First-principles data

Q: What does r2SCAN give for the (10-10) surface of Ti3CN2 [P-3m1] (7.9 Å film)?
A: The vacuum work function is 4.0 eV.

Q: What does LDA give for CuAu-ordered Ga2AsP [P-4m2]?
A: The atomic volume is 21 Å³/atom.

Task: estimate the rev-vdW-DF2 result for a nanosheet of WNbSe4 [C2/m] (number of layers: 1).
Answer: vacuum work function 5.6 eV

Task: estimate the PBE result for Mg3Pb2SnSe6 [C2/m].
Answer: density 5.942 g cm⁻³, average distance from each atom to its closest neighbor 2.859 Å, cell parameter a 7.136 Å, b-axis lattice constant 12.36 Å, unit-cell edge length c 7.244 Å and lattice parameter β (conventional cell) 109.2 degrees